At the optB88-vdW level, a (101)-oriented YMg<sub>4</sub>Ca<sub>5</sub> surface (P4/mmm) (15.2 Å film) (remark: doubtful: it includes the strain energy of another functional's geometry) shows a surface energy γ of 0.9 J/m^2.
According to HSE06, Bi<sub>2</sub>CaO<sub>4</sub> (C2/m) has a calculated smallest valence-to-conduction band gap at the same k-point of 3.197 eV.
At the HSE06 level, Pt<sub>3</sub>La<sub>3</sub>P<sub>2</sub> (Cmcm) (remark: doubtful: it includes the strain energy of another functional's geometry) shows a formation energy of -1.4 eV per atom.
According to PBEsol, a (010)-oriented AuLaS<sub>2</sub> surface (C2/m) (11.5 Å film) has a calculated bandgap energy of 1.3 eV.